Simulation summary

r²SCAN run on Lu1 Rb1 Se2 (R-3m) finished: ion-clamped dielectric constant (r²SCAN) = 5.05
r²SCAN run on K1 Sc1 Se4 Sr2 (Cmmm) finished: ion-clamped dielectric constant (r²SCAN) = 5.18